Computed values

Calculations on Ag2GeS2Te in Imm2 with hybrid DFT (HSE06) yield an a-axis length of 4.129 Å, a cell parameter along the b axis of 12.05 Å, a cell length c of 6.145 Å, a crystal density of 5.213 g cm⁻³, an average distance from each atom to its closest neighbor of 2.388 Å and a shortest Te nearest-neighbour distance of 2.658 Å.

With PBEsol+D3(BJ), we obtain for C4HAs5 in P21/c (remark: doubtful: it includes the strain energy of another functional's geometry) a ΔEf of 0.61 eV per atom.

Calculations on LaAgSbF in P4/nmm, #129 (under uniaxial strain of -1% in the [001] direction) with DFT (r2SCAN) yield a mean atomic volume of 21.3 Å³/atom.

Calculations on Zn7STe6 in I-4m2, #119 with Stillinger-Weber (force field) (remark: without LO-TO splitting) yield a highest-frequency Γ mode without LO–TO splitting of 402 cm^-1.

With PET-OMat-S (machine-learned potential), we obtain for Ba3As2Sb in P-62m, #189 ((10-10)-plane biaxial strain: -2.4%) a mean atomic volume of 38.6 Å³/atom.

Calculations on CoMn2NbO6 in P1, #1 with optB86b-vdW yield a magnetic moment of 0.20 μB per atom.

Calculations on Si7C5Ge2 in R3m, #160 with DFT (LDA) yield a ΔEf of 0.06 eV per atom.

With MS-B86bl, we obtain for Ta2Pd4Hg3 in C2/m, #12 a computed E_gap of 0.00 eV.

With hybrid DFT (HSE06), we obtain for La3CdO in Pm-3m (on the lattice of La3ZnO) a computed E_gap of 0.00 eV.

Calculations on Pb2VMo2Se10 in P-3m1, #164 with hybrid DFT (HSE06) yield a computed E_gap of 0.00 eV.

With SevenNet-0 (machine-learned potential), we obtain for Ti6MoCo5 in Immm, #71 a polycrystalline shear modulus in the Voigt-Reuss-Hill approximation of 31.76 GPa, a Young's modulus E in the Hill approximation of 89.88 GPa, a νH of 0.415, a longitudinal sound velocity vl (polycrystalline) of 5.626 km s⁻¹, a transverse acoustic velocity vT in polycrystalline form of 2.145 km s⁻¹ and a Debye temperature (elastic) of 303.6 K.

With SOGGA11, we obtain for Mn2Co3Au3 in Pmmm, #47 a density of states within about 0.2 eV of the Fermi energy of 1.062 states/eV per atom, a DOS spin polarization near EF of -57.03 % and a max. atomic spin moment ms of 3.494 μB.

Calculations on InSiGe2C3N in Pm, #6 with optB86b-vdW yield a harmonic mean of the directional hole effective masses of 0.522 mₑ.

Calculations on Zn2Al3GaTe8 in C2, #5 with DFT-PBEsol yield a ΔEf of -0.39 eV per atom.

Calculations on scandium oxyfluoride in Pmmn, #59 with GW (G0W0@HSE06) yield a computed E_gap of 8.05 eV.

Calculations on SrCaFeSnO6 in F-43m, #216 with DFT (r2SCAN) yield a mean atomic volume of 12.2 Å³/atom.

Calculations on MgAl2Se4 in R-3m, #166 with rev-vdW-DF2 yield a harmonic mean of the directional hole effective masses of 0.705 mₑ.

With PBEsol+DMFT, we obtain for Pd3Co in P63/mmc, #194 ((0001)-plane biaxial strain: +0.75%) a computed E_gap of 0.00 eV.

Calculations on NaFeAlH6 in P312, #149 (+1.5% biaxial strain parallel to (0001), zero out-of-plane strain) with WC yield an electron effective mass of 1.14 mₑ.

Calculations on TlPbIBr2 in Cmc21, #36 (in the unit cell of CsPbIBr2) with PBE0 yield a computed E_gap of 4.06 eV.

Calculations on Y2Zr2Rh3 in R-3m, #166 with BEEF-vdW yield a computed E_gap of 0.00 eV.

Calculations on Y2ZnSnO6 in C2/m with DD-RSH-CAM yield a computed E_gap of 5.46 eV.

With DFT (r2SCAN), we obtain for Sc4CdCu2Zn in R-3m, #166 ((0001)-plane biaxial strain: +1.5%) an a-axis length of 4.789 Å, a cell length c of 22.95 Å, a crystal density of 5.296 g cm⁻³, an average distance from each atom to its closest neighbor of 2.817 Å, a shortest Cd nearest-neighbour distance of 2.955 Å and a d_max from Cd to its first coordination shell of 3.339 Å.

With DFT (r2SCAN), we obtain for Sc3TlC in Pm-3m a mean atomic volume of 18.8 Å³/atom.

Calculations on W2RuCo in P4/mmm with PET-OMat-S (machine-learned potential) yield a ΔEf of 0.05 eV per atom.

Calculations on BaSrCo4C4 in I422, #97 (in the unit cell of SrCaCo4C4) with r2SCAN+rVV10 yield a density of states within about 0.2 eV of the Fermi energy of 0.527 states/eV per atom.

With r2SCAN+rVV10, we obtain for AuAl in P21/m, #11 (under uniaxial strain of +1.5% in the [001] direction) a density of states within about 0.2 eV of the Fermi energy of 0.222 states/eV per atom.

With DFT (r2SCAN), we obtain for TaCo2Pd in Pmmn, #59 a computed E_gap of 0.00 eV.

Calculations on HfNb2Pd15Si3 in Cmmm (+1.6% uniaxial strain along [010]) with PET-OMAD-S (machine-learned potential) yield a mean atomic volume of 15.2 Å³/atom.

With PET-MAD-S 1.6 (machine-learned potential), we obtain for chrome carbide in Cmcm, #63 ((001)-plane biaxial strain: +1%) an E(ε) − E(0) of 2.708 meV/atom and a mean in-plane stress σ∥ (positive = tensile) of 4.802 GPa.

Calculations on RuN3O3Br in P63mc, #186 with HSE06+D3 yield a mean atomic volume of 19.2 Å³/atom.

Calculations on LiNbRhAl in F-43m, #216 with r2SCAN0 yield a mean atomic volume of 14.1 Å³/atom.